DFT results

Compound; Symmetry; Functional; Result
K4GeO4; P21/c, monoclinic; r2SCAN; "C44 3.7 GPa; C55 16.6 GPa; C66 8.7 GPa; C15 -1.4 GPa; C25 -2.0 GPa; C35 -0.3 GPa"
C6H10N4O4; P-1, triclinic; r²SCAN+rVV10; "C45 0.6 GPa; C46 -1.5 GPa; C56 0.5 GPa"
Cu3OF5; P-1; r2SCAN; "C24 -19.0 GPa; C25 3.3 GPa; C26 13.5 GPa; C34 -20.8 GPa; C35 12.5 GPa; C36 1.5 GPa"
La2AlN3; C2/c, monoclinic; r2SCAN; C46 -3.0 GPa
Mg2Ag3Al2; C2/m; r2SCAN; "C11 113 GPa; C12 60.0 GPa; C13 55.1 GPa; C22 106 GPa; C23 66.7 GPa; C33 124 GPa"
Rh7Al; Fm-3m; r2SCAN; "C11 394 GPa; C12 198 GPa; C44 180 GPa"
CuAsSe; Pbcn, orthorhombic; r2SCAN; "C44 18.9 GPa; C55 26.4 GPa; C66 28.7 GPa"
Ca3Mg7In4; C2/m, monoclinic; r2SCAN; "C11 68.4 GPa; C12 22.9 GPa; C13 19.5 GPa; C22 79.9 GPa; C23 28.1 GPa; C33 61.3 GPa"